First-principles data

1. interstitial F atom at the NiAl(110) / graphene bilayer coincidence heterointerface, most stable interstitial site, one solute atom per 1.04 nm², matched at 9:20 surface cells, rotated by 30°, graphene strained by 0.8% and -1.2%: r2SCAN+rVV10 (remark: not checked against measurements; an idealized interface, with no sites tried inside the graphene) segregation energy from an interstitial site in bulk NiAl (negative if bound) -3.58 eV